Simulation summary

Compound & Space group & System & Functional & Remark & Result \\
\hline
Co3 Fe1 & No. 166 & - & hybrid DFT (HSE06) & - & net spin moment 2.12 μB/atom \\
Au1 Br6 Cs2 Cu1 & No. 139 & (100) face, 11.3 Å film & HISS+SOC & - & calculated minimum direct band gap 1.968 eV \\
silver zinc tin sulfide (Ag$_{2}$ZnSnS$_{4}$) & No. 121 & $\mathrm{Nb_{Sn}}$, 1 in 4 & N12-SX & doubtful & calculated width of the largest electronic gap close to E$_{F}$ 0.623 eV \\
Ag1 Rh2 Sr6 & No. 162 & - & SevenNet-0 (machine-learned potential) & - & VRH shear modulus G 8.59 GPa; Young's modulus E in the Hill approximation 22.74 GPa; elastic stiffness coefficient c$_{11}$ 34.26 GPa; elastic stiffness coefficient c$_{12}$ 16.12 GPa; elastic stiffness coefficient c$_{13}$ 15.68 GPa; elastic stiffness coefficient c$_{33}$ 30.33 GPa \\
As1 Ga5 N1 Sb3 & No. 8 & - & DFT (PBEsol) & - & formation energy from the elements -0.07 eV/atom \\
HfTiMo2W2O18 & I4mm & - & hybrid DFT (HSE06) & - & calculated band gap E$_{g}$ 0.00 eV \\
Mg2 O4 Sn1 Zn1 & No. 25 & $\mathrm{Au_{Zn}}$, 1 in 4 & r²SCAN+D3(BJ)-ATM & - & net spin magnetic moment per cell 1 Bohr magnetons; largest atomic spin magnetic moment 0.124 Bohr magnetons \\
cubic aluminum antimonide & - & $\mathrm{Cr_{Al}}$, 1 in 16 & DFT (PBEsol) & doubtful & ΔE$_{sub}$ 2.17 eV \\